Calculated properties

Task: estimate the PBE0@PBE result for the neutral Te_Se defect (site 2 of 6) in TeSe5 in #1 (36-atom simulation cell) (remark: doubtful: the k-points may have missed a band edge, or a crossing of bands).
Answer: calculated largest spacing between adjacent energy levels near the Fermi level 1.966 eV and calculated electronic gap between occupied and empty levels 1.966 eV

Q: What does MACE-MPA-0 (machine-learned potential) give for MoAsI in R3m (remark: doubtful: it includes the strain energy of another functional's geometry)?
A: The ΔH_f is 0.1 eV per atom.

Q: What does r²SCAN+D3(BJ) give for a two-dimensional crystal of NbMoSe4 in #8 (2 monolayers)?
A: The mean nearest-neighbour distance is 2.547 Å, the geometric thickness (center to center of the outermost atoms) is 9.720 Å and the mean interlayer distance is 6.361 Å.

Task: estimate the PBEsol+D3(BJ) result for Si3Sn2C in #150.
Answer: energy relative to the composition-weighted average of SiSn and SiC in their P-6m2 forms 86.28 meV per atom

Q: What does GGA-PBE give for SnSiC2 in P3m1?
A: The ΔH_f is 0.4 eV per atom.

Task: estimate the GGA-PBE result for As2FeAlO6 in #160.
Answer: calculated density 4.292 g/cc, mean nearest-neighbour distance 1.862 Å, unit-cell parameter a 5.491 Å, c-axis length 14.61 Å and average distance d_avg from As to the 6 nearest atoms 2.396 Å

Q: What does GGA-PBEsol give for PbSi5GeC5 in #8?
A: The ΔH_f is 0.4 eV per atom.

Task: estimate the GGA-PBE result for α-NaCoO2 (11-20) (film 5.9 angstroms in thickness).
Answer: calculated energy gap 0.0 eV

Task: estimate the DFT-LDA result for CrSi (001) in #198 (film 4.5 angstroms in thickness).
Answer: E_vac − E_F 4.8 eV
Experimentally, CrSi (P213) has a work function of 3.47 eV (298 K).

Task: estimate the HSE06@PBE result for Ge2N2O (010) in #36 (film 5.8 angstroms in thickness).
Answer: calculated energy gap 2.9 eV

Task: estimate the PET-OMat-S (machine-learned potential) result for CrMnTe2 in #123.
Answer: G_VRH 26.86 GPa, Young's modulus (Voigt–Reuss–Hill average) 68.63 GPa, C11 82.23 GPa, C12 47.61 GPa, C13 20.88 GPa and C33 119.9 GPa

Task: estimate the WC result for In3NPSb (11-20) in #156 (film 6.1 angstroms in thickness) (remark: doubtful: it includes the strain energy of another functional's geometry).
Answer: E_surf 0.5 J/m^2